Simulation summary

Compound, Space group, System, Method, Remark, Result
HfSiO4, I41/amd, "N on O's site next to interstitial H, charge +2", r2SCAN, such values missed their lab check, initial-state O 1s binding-energy shift from the perfect crystal (one atom 2.7 Å from the defect's centre) 1.07 eV; initial-state O 1s binding-energy shift from the perfect crystal (one atom 2.8 Å from the defect's centre) 0.95 eV; initial-state Si 2p binding-energy shift from the perfect crystal (one atom 2.9 Å from the defect's centre) 0.60 eV; initial-state Si 2p binding-energy shift from the perfect crystal (one atom 3.1 Å from the defect's centre) 1.24 eV; initial-state O 1s binding-energy shift from the perfect crystal (one atom 3.1 Å from the defect's centre) 0.87 eV; initial-state O 1s binding-energy shift from the perfect crystal (one atom 3.3 Å from the defect's centre) 0.68 eV
monoclinic hafnia, -, "La–Zr complex (La_Hf–Zr_Hf), q = -1", r2SCAN, such values missed their lab check, initial-state O 1s binding-energy shift from the perfect crystal (one atom 3.1 Å from the defect's centre) -0.44 eV; initial-state O 1s binding-energy shift from the perfect crystal (one atom 3.4 Å from the defect's centre) -0.46 eV; initial-state O 1s binding-energy shift from the perfect crystal (one atom 3.8 Å from the defect's centre) -0.16 eV; initial-state O 1s binding-energy shift from the perfect crystal (one atom 3.9 Å from the defect's centre) -0.37 eV; initial-state O 1s binding-energy shift from the perfect crystal (one atom 4.1 Å from the defect's centre) -0.14 eV; initial-state O 1s binding-energy shift from the perfect crystal (one atom 4.2 Å from the defect's centre) -0.45 eV
monoclinic zirconium dioxide, P2_1/c, "Ti–vacancy complex (Ti_Zr–V_O), q = +2, 3-fold coordinated O site, host O–Zr bond lengths 2.05–2.16 Å", r2SCAN, such values missed their lab check, "initial-state O 1s binding-energy shift from the perfect crystal (one atom 3.0 Å from the defect's centre) 0.56 eV; initial-state O 1s binding-energy shift from the perfect crystal (one atom 3.2 Å from the defect's centre) 0.34 eV; initial-state O 1s binding-energy shift from the perfect crystal (one atom 3.3 Å from the defect's centre, the 3rd highest in value of 3 sorts there) 0.35 eV; initial-state O 1s binding-energy shift from the perfect crystal (one atom 3.3 Å from the defect's centre, the 2nd highest in value of 3 sorts there) 0.47 eV; initial-state O 1s binding-energy shift from the perfect crystal (one atom 3.3 Å from the defect's centre, the highest in value of 3 sorts there) 0.80 eV; initial-state O 1s binding-energy shift from the perfect crystal (one atom 5.3 Å from the defect's centre) 0.67 eV"
alpha-quartz SiO2, P3221, "Hf on Si's site next to interstitial Na, charge +1", r2SCAN, such values missed their lab check, initial-state O 1s binding-energy shift from the perfect crystal (one atom 3.0 Å from the defect's centre) 1.15 eV; initial-state Si 2p binding-energy shift from the perfect crystal (one atom 3.1 Å from the defect's centre) 1.09 eV; initial-state Si 2p binding-energy shift from the perfect crystal (one atom 3.3 Å from the defect's centre) 1.10 eV; initial-state O 1s binding-energy shift from the perfect crystal (one atom 3.3 Å from the defect's centre) 1.29 eV; initial-state O 1s binding-energy shift from the perfect crystal (one atom 3.6 Å from the defect's centre) 0.35 eV; initial-state O 1s binding-energy shift from the perfect crystal (one atom 4.0 Å from the defect's centre) 1.22 eV
α-quartz GeO2, P3121, "F on O's site next to a vacancy of Ge, charge -1", r2SCAN, such values missed their lab check, initial-state O 1s binding-energy shift from the perfect crystal (one atom 4.6 Å from the defect's centre) -1.42 eV; initial-state O 1s binding-energy shift from the perfect crystal (one atom 4.7 Å from the defect's centre) -1.01 eV; initial-state O 1s binding-energy shift from the perfect crystal (one atom 4.8 Å from the defect's centre) -0.33 eV; initial-state O 1s binding-energy shift from the perfect crystal (one atom 6.1 Å from the defect's centre) -1.25 eV
hexagonal La2O3, P-3m1, "Si on La's site next to Zr on La's site, charge +2", r2SCAN, such values missed their lab check, initial-state O 1s binding-energy shift from the perfect crystal (one atom 5.0 Å from the defect's centre) 0.02 eV; initial-state O 1s binding-energy shift from the perfect crystal (one atom 5.3 Å from the defect's centre) -0.22 eV
corundum (aluminum oxide), -, "La–vacancy complex (La_Al–V_Al), q = -3", r2SCAN, such values missed their lab check, initial-state O 1s binding-energy shift from the perfect crystal (one atom 1.1 Å from the defect's centre) -1.55 eV; initial-state O 1s binding-energy shift from the perfect crystal (one atom 1.8 Å from the defect's centre) -1.21 eV; initial-state O 1s binding-energy shift from the perfect crystal (one atom 2.1 Å from the defect's centre) -1.28 eV; initial-state O 1s binding-energy shift from the perfect crystal (one atom 2.2 Å from the defect's centre) -1.16 eV; initial-state O 1s binding-energy shift from the perfect crystal (one atom 2.5 Å from the defect's centre) -1.30 eV; initial-state O 1s binding-energy shift from the perfect crystal (one atom 2.8 Å from the defect's centre) -1.11 eV
bixbyite indium(III) oxide, -, "Mo–O complex (Mo_In–O_i), q = +1, 6-fold coordinated In site, host In–O bond lengths 2.13–2.23 Å", r2SCAN, such values missed their lab check, initial-state O 1s binding-energy shift from the perfect crystal (one atom 4.0 Å from the defect's centre) 0.57 eV
rhombohedral LaAlO3, R-3c, "Mg on Al's site next to interstitial H, charge -2", r2SCAN, such values missed their lab check, initial-state O 1s binding-energy shift from the perfect crystal (mean over 2 atoms 1.8 Å from the defect's centre) -0.89 eV; initial-state O 1s binding-energy shift from the perfect crystal (mean over 2 atoms 2.3 Å from the defect's centre) -0.60 eV; initial-state O 1s binding-energy shift from the perfect crystal (mean over 2 atoms 2.9 Å from the defect's centre) -0.75 eV; initial-state O 1s binding-energy shift from the perfect crystal (mean over 2 atoms 3.2 Å from the defect's centre) -0.26 eV; initial-state O 1s binding-energy shift from the perfect crystal (one atom 3.5 Å from the defect's centre) -0.26 eV